| crystal | space group | functional | result |
|---|---|---|---|
| MgPtIn | F-43m | DFT-LDA | elastic constant C44 24.02 GPa; νH 0.385; polycrystalline P-wave velocity 3.815 km/s; polycrystalline transverse sound velocity 1.651 km/s; θD^el 204.2 K |
| K3TaSeTe3 | R3m | r²SCAN | static dielectric constant κ 9 |